Calculations on phosphorus incorporated on the silicon sublattice in zircon-type HfSiO₄ (charge state -1, Cs symmetry) with RPBE at r2SCAN's lattice yield a mean separation of the defect's phosphorus atom from 3 neighbouring oxygen atoms of 1.594 angstrom.
With r²SCAN, we obtain for the phosphorus-carbon pair (P_Si–C_O) in alpha-quartz SiO₂ (P3₂21) (charge state +1, C1 symmetry) a mean separation of the defect's phosphorus atom from 3 neighbouring oxygen atoms of 1.538 angstrom, a carbon–phosphorus bond distance in the defect center of 1.712 angstrom and a total spin moment m_spin of 2 μ_B.